Calculated properties

ScZn2Al [P4/mmm] by r²SCAN => permittivity at 633 nm (ε1) -2.4, permittivity at 633 nm (ε2) 15
Sr2LaPt4Sn3 [#115] by r²SCAN => interband ε2 (3 eV) 7.4, interband ε2 (5 eV) 7.2
Hf2CuZn3 [#25] by r²SCAN => permittivity at 633 nm (ε1) -4.0, permittivity at 633 nm (ε2) 17
Mg4Ir2InGe [#187] by r²SCAN => nearest neighbours (Ir–Ge) 2.57 Å, nearest neighbours (Ir–In) 2.57 Å, nearest neighbours (Mg–Ir) 2.80 Å
SiSb2 [Pbam] by r2SCAN+rVV10 shifted to the HSE06 gap => refractive index at long wavelengths 4.01, electronic permittivity 16.1, refractive index at 589 nm 5.27, birefringence at long wavelengths 0.075, birefringence at 589 nm 0.624, onset of direct absorption at 1 per μm 0.95 eV
Sr2TiSnO6 [C2/m] by HSE06 => theoretical band gap 4.69 eV
ScMgIr2 [#123] by r²SCAN => formation energy -0.77 eV per atom
FeCoP [#62] by r²SCAN (remark: metallic, and in good metals electrons carry most of the heat) => bulk over shear modulus 1.79, longitudinal sound speed 6.68 km/s, transverse sound speed 3.78 km/s, mean sound speed 4.20 km/s, Debye temperature 566 K, minimum lattice thermal conductivity 1.6 W/(m K)
BaSb(PO4)2 [#147] by r²SCAN => magnetic moment 0.00 μB per atom
Sc3ZrRu2 [#123] by r²SCAN => interband ε2 (0.5 eV) 57, interband ε2 (0.75 eV) 33, interband ε2 (1 eV) 29, interband ε2 (1.25 eV) 30, interband ε2 (1.5 eV) 21, interband ε2 (2 eV) 18
Li2FeO3 [#12] by r2SCAN+U shifted to the HSE06 gap => refractive index at long wavelengths 2.36, electronic permittivity 5.56, refractive index at 589 nm 2.60, birefringence at long wavelengths 0.579, birefringence at 589 nm 0.764, onset of direct absorption at 1 per μm 2.39 eV
Hf4GeC2As [P-6m2] by r²SCAN => absorption of a small sphere in water (400 to 700 nm) 16 μm²/μm³, absorption of a small sphere in water (700 to 1350 nm) 5.0 μm²/μm³
K3AuI [P21/m] by r2SCAN+rVV10 => field gradient Vzz (I) 5.62 ×10²¹ V/m², field gradient's asymmetry (I) 0.14, quadrupole coupling size (I) 93.4 MHz, highest NQR line (I) 27.9 MHz
Na10CaSn12 [#217] by r²SCAN => field gradient Vzz (Ca) 0.00 ×10²¹ V/m², field gradient Vzz (Sn) -8.39 ×10²¹ V/m², field gradient's asymmetry (Sn) 0.76
La5PtZn2 [#55] by r²SCAN => width of hyperbolic range 0.00 eV, mean interband ε2 from 800 to 2500 nm 50
LaCo4Ga [#187] by r²SCAN => quadrupole coupling size (Ga) 29.2 MHz, highest NQR line (Ga) 14.6 MHz